Calculated properties

Compound  Space group  Functional  Result
Nb3C2S  R3m  r2SCAN  total magnetic moment per atom 0.00 μB/atom
KAu2Zn3  P6/mmm  PBEsol  phonon-limited electrical resistivity at 300 K in the lowest-resistivity direction 6.50 uOhm cm; maximum-to-minimum directional resistivity ratio 4.84; resistivity due to phonon scattering at 77 K, calculated with Ziman's formula 3.05 uOhm cm; phonon-limited TCR at 300 K 0.34 % per K; electron mean free time in the Drude model at 300 K 10.5 fs; PBEsol plasma energy 5.82 eV